Computed values

[LDA] FeCo₂Ni (I4̄m2, no. 119): net magnetic moment = 1.5 μB per atom
[HSE06] Ca₄Mn₄P₄CN₃ (I4mm, no. 107): net magnetic moment = 0.5 μB per atom
[HLE17] Sr₃Cr₂N₈ (R3̄m, no. 166), in the Sr₃Cr₂O₈ lattice: net magnetic moment = 0.5 μB per atom
[HSEsol] Ag₂CoSnS₄ (I4̄, no. 82), (001)-plane biaxial strain: -1%: net magnetic moment = 0.0 μB per atom
[r2SCAN] La2Co17 (R-3m): net magnetic moment = 1.4 μB per atom
[TM] Mn3Pt (Pm-3n), spins up-up-down: net magnetic moment = 0.4 μB per atom
[HSE06] Cu₂CrSiSe₄ (Pmn2₁, no. 31), (100)-plane biaxial strain: +2.4%: net magnetic moment = 0.5 μB per atom
[r2SCAN] CoPd₂ (C2/m, no. 12), FM spin arrangement: net magnetic moment = 0.9 μB per atom
[r2SCAN+rVV10] LaMnAl₆ (P4/mmm, no. 123), AFM, alternating (001) planes: net magnetic moment = 0.0 μB per atom
[LDA] Fe4Co4PtNi (Amm2): net magnetic moment = 1.6 μB per atom
[r2SCAN] Fe₂BC (P6̄m2, no. 187), in the Ru₂BC lattice: net magnetic moment = 1.0 μB per atom
[r2SCAN] Zr₄Co₃NiSi₄ (I4̄2m, no. 121): net magnetic moment = 0.2 μB per atom
[PBEsol] ScTiCu₂ (P4/mmm, no. 123): net magnetic moment = 0.2 μB per atom
[PBEsol] YbMn₂Pb₂ (I4/mmm, no. 139) (remark: not the ground state; 4f moments left out): net magnetic moment = 1.0 μB per atom
[r2SCAN] MnFe₂ (Fmmm, no. 69), (001)-plane biaxial strain: +1.6%: net magnetic moment = 1.8 μB per atom
[PBEsol] FeCuSi (P6₃/mmc, no. 194) (remark: not the ground state): net magnetic moment = 0.4 μB per atom
[N12] V₅Te₈ (C2/m, no. 12): net magnetic moment = 0.4 μB per atom
[r2SCAN] Co₆NiGe₂Si₂ (P3m1, no. 156): net magnetic moment = 0.6 μB per atom
[HSE06] PrAlH₆ (R3̄m, no. 166): net magnetic moment = 0.2 μB per atom
[r2SCAN] Fe₆InGaB (P6̄, no. 174), FM spin arrangement: net magnetic moment = 1.7 μB per atom
[HSE06] MnPd₈ (I4/mmm, no. 139), (110)-plane biaxial strain: -1.5%: net magnetic moment = 0.8 μB per atom
[PBEsol] MnCu2TeO6 (R3), -0.75% biaxial strain in the (0001) plane: net magnetic moment = 0.3 μB per atom
[PBEsol] FeCoSi (P3m1, no. 156): net magnetic moment = 0.9 μB per atom
[r2SCAN] Mn6SiGeC2 (I-42m), +1% biaxial strain in the (001) plane: net magnetic moment = 1.5 μB per atom